Simulation summary

Zr₂CuGa₃ (Cm, no. 8), (3 1 1̄) slab
functional: r²SCAN
E_surf: 1.8 J/m^2